Simulation summary

LAK with a full core hole on r2SCAN geometries predicts that an O atom (neighbours In at 2.08 Å (which has 4 O), Zn at 2.09 Å (5 O), In at 2.11 Å (5 O), In at 2.52 Å (6 O)) in amorphous In-Ga-Zn oxide (In:Ga:Zn = 10:1:1) (defect-free, quenched sample 3, 1 eV broadening, energy scale calibrated to ZnO's measured peak) (remark: such values missed their lab check; a learned potential made the glass) has an onset of the O K-edge absorption (where the cross-section reaches 0.25 Mb) of 531.12 eV, a centroid of the O K-edge absorption (over 528 to 548 eV) of 538.18 eV, a peak energy of the O K-edge absorption (1st of 4 peaks) of 533.2 eV, a peak energy of the O K-edge absorption (2nd of 4 peaks) of 534.6 eV, a peak energy of the O K-edge absorption (3rd of 4 peaks) of 536.5 eV and a peak energy of the O K-edge absorption (4th of 4 peaks) of 543.6 eV.
DFT-HSE06 gives Hf on Si's site in beta-Si3N4 (P63/m) (charge -1, spin 1/2, about Cs symmetry, nucleus: Hf with 5 N at 2.00 to 2.72 Å, part of the defect and with the most spin) (remark: hardly checked against measurements for such a metal; the orbital term is left out, and may be large; the isotropic part lacks core polarization) a principal ¹⁷⁷Hf hyperfine value (smallest in size) of 17.7 MHz, a principal ¹⁷⁷Hf hyperfine value (middle in size) of 20.4 MHz and a principal ¹⁷⁷Hf hyperfine value (largest in size) of 63.7 MHz.
PBE0-D3(BJ) gives gaseous NiHCl a dipole moment of 2.24 D, a HOMO energy of -8.61 eV, a computed HOMO-LUMO gap of 4.40 eV, a zero-point energy of 16.0 kJ/mol, a standard entropy at 298 K of 268 J/(mol K) and a harmonic wavenumber of the strongest infrared band of 1945 cm-1.
r2SCAN+rVV10 predicts that NH<sub>2</sub> adsorbed on monolayer WSe<sub>2</sub> (freestanding) (molecularly adsorbed at 0.66 per nm²) has a deformation energy of the surface of 0.00 eV, a deformation energy of the adsorbate of 0.00 eV, an interaction energy of the deformed adsorbate and surface of -0.20 eV, a nonlocal dispersion term of the adsorption energy of -0.10 eV, a zero-point energy change on adsorption of 0.06 eV and a highest harmonic wavenumber of the adsorbate of 3448 cm-1.
PBEsol ΔSCF on HSE06 geometries predicts that a Ga atom (bonded to 3 O at 1.82 to 1.94 Å and 1 In at 2.59 Å; 1.5 Å from the defect's centre; 2.4 Å into the amorphous InGaZnO4 from the interface) at an O vacancy (charge 0; 1.3 Å into the amorphous InGaZnO4 from the interface) in a stack of a-SiO<sub>2</sub>-coated a-InGaZnO<sub>4</sub> (remark: atoms' shifts narrowly missed their lab check; one small model of the interface; includes a wider rearrangement of the stack) has a core-level Ga 2p binding-energy shift (relative to the mean line inside the amorphous InGaZnO4 without the defect) of -0.79 eV, an initial-state part of the Ga 2p shift (relative to the mean line inside the amorphous InGaZnO4 without the defect) of -0.21 eV and a final-state (screening) part of the Ga 2p shift (relative to the mean line inside the amorphous InGaZnO4 without the defect) of -0.58 eV.
LC-ωPBE gives a Si dangling bond with mixed back-bonding (two O, one Si) near SiO<sub>2</sub>-covered Si(001), model 2 (0.9 Å into the amorphous SiO2 from interface 1, total charge 0, reaction: Si• + HF → Si-F + H) (remark: one path at one site in one model; a route with other bond changes is lower; the released atom ends up bonded, not free; an end point may not be fully relaxed; more than one step, with one saddle converged; the path dips below its start; not checked against measurements) a forward barrier of 1.00 eV.
r2SCAN+rVV10 gives a short-circuited metal-insulator-metal stack of Mo(110), monoclinic P21/c HfO<sub>2</sub>(001) and Mo(110) (8 cation planes thick, clamped to the polar phase's lattice, twofold axis a along the polar phase's long axis, bcc Mo strained to fit the film, abrupt single-domain model) (remark: not checked against measurements) an out-of-plane electric field in the film (magnitude) of 0.0 MV/cm.
LAK on r2SCAN geometries predicts that bulk SiGe (F-43m) in which 1.56% of the germanium sites are occupied by indium (impurity density 3.7×10²⁰ cm⁻³) (ordered-alloy model without spin-orbit coupling, periodic arrangement of neutral dopant atoms, undoped bulk r2SCAN cell dimensions) (remark: the same calculation in HSE06 missed its lab check) has an optical effective mass (undoped host with as many holes in rigid bands) of 0.314 m_e and a unscreened plasma energy (undoped host with as many holes in rigid bands) of 1.27 eV.